Crystal & Space group & Case & Functional & Remark & Result & observed \\
\hline
La3AlO & Cmcm & (100) surface, 5.7 Å film & HSE06 & - & E$_{vac}$ − E$_F$ 2.33 eV & - \\
URh2Ge2 & P4/nmm & (100) surface, 8.3 Å film & PBEsol & not the ground state & DOS within ~0.2 eV of E$_F$ 1.583 states/eV per atom; spin polarisation in the vicinity of the Fermi level 66.73 %; largest local magnetic moment (spin contribution) 1.742 μB & - \\
BiCrS$_3$ & P$\bar{1}$ & substitutional Sn impurity at the Bi site, 1 out of 6 & LDA & doubtful: it includes the strain energy of another functional's geometry & substitutional energy -0.51 eV & - \\
Fr$_2$ScInCl$_6$ & Fm$\bar{3}$m & - & r²SCAN & - & calculated E$_{gap}$ 2.88 eV & - \\
Hf$_2$ZnC & - & (10$\bar{1}$0)-oriented film, around 8 Å in thickness, indices relative to the ordered structure's axes & PBEsol & - & E$_{vac}$ − E$_F$ 3.85 eV & - \\
Zr$_6$CoAs$_2$ & P31m & neutral interstitial B, 27-atom simulation cell & r2SCAN-L & - & DOS within ~0.4 eV of E$_F$ 0.722 states/eV per atom & - \\
B2 CoAl & Pm-3m & Ta substituting for Co, 1 in 16 & SOGGA & - & DOS within ~0.4 eV of E$_F$ 0.588 states/eV per atom; spin polarisation in the vicinity of the Fermi level 14.12 %; total spin moment m$_s$ of the cell 3.793 μB; largest local magnetic moment (spin contribution) 0.477 μB & - \\
Hf2ZrS4Te2 & P-3m1 & neutral Te vacancy, 36-atom cell & r2SCAN+D3(BJ) & - & DOS within ~0.4 eV of E$_F$ 0.275 states/eV per atom & - \\
tetragonal SrNbO$_3$ & - & (100)-oriented surface, film 11.3 angstroms in thickness & r²SCAN & - & E$_{vac}$ − E$_F$ 2.56 eV & - \\
LaRh$_2$GaGe & I4mm & substitutional In impurity at the Ga site, 1 out of 5 & PBEsol & - & DOS within ~0.4 eV of E$_F$ 0.507 states/eV per atom & - \\
YZnAsO & R$\bar{3}$m & neutral Y vacancy defect, 32-atom simulation cell & r²SCAN & - & average outward displacement of the defect's nearest neighbors 0.289 angstrom; maximum displacement of a host atom from its unrelaxed position 0.335 angstrom & - \\
Mo2CoNi & P4/mmm & - & r2SCAN+rVV10 & - & DOS within ~0.4 eV of E$_F$ 0.728 states/eV per atom; spin polarisation in the vicinity of the Fermi level 16.42 %; largest local magnetic moment (spin contribution) 1.249 μB & - \\
chalcopyrite zinc germanium nitride & - & - & r2SCAN0 & - & calculated widest DOS gap near the Fermi level E$_F$ 3.944 eV; calculated gap between the highest occupied and lowest unoccupied levels 3.944 eV & ZnGeN2 (Pna21): band gap 3.3 eV (approximate value) \\
BiAsSe3 & R3m & sheet, 2 layers & HISS & - & ionization potential (IP) 6.05 eV & - \\
Ba$_2$CaAlGaP$_4$ & Cm & - & PBEsol+D3 & doubtful: it includes the strain energy of another functional's geometry & ΔE$_f$ -1.02 eV atom⁻¹ & - \\
Co2NiAl & P4/mmm & Sn substituting for Al, 1 in 8 & BEEF-vdW & - & DOS within ~0.4 eV of E$_F$ 1.126 states/eV per atom; spin polarisation in the vicinity of the Fermi level -66.52 %; total spin moment m$_s$ of the cell 22.13 μB; largest local magnetic moment (spin contribution) 1.359 μB & - \\